Computed values

crystal & space group & functional & remark & result \\
\hline
CoPd3Ni4 & I4/mmm, #139 & HISS & - & cell volume per atom 13.5 Å3/atom \\
Sc3Ru4Zn & R-3m, #166 & PET-OMat-S (machine-learned potential) & without LO-TO splitting & highest optical phonon frequency at Γ 247 cm⁻¹ \\
ordered In0.75Al0.25Sb & Amm2, #38 & DFT-HSE06 & - & cell volume per atom 33.5 Å3/atom \\
La2CoIr3B4C2 & P-4m2 & MACE-MPA-0 (machine-learned potential) & - & cell volume per atom 12.8 Å3/atom \\